Calculated properties

- Co2Ni2GaHg3 in Fmmm, No. 69: r2SCAN+rVV10 (remark: doubtful: it includes the strain energy of another functional's geometry) ΔH_mix relative to CoNiGa2 (P4/mmm) and CoNiHg2 (P4/mmm) 75.73 meV atom⁻¹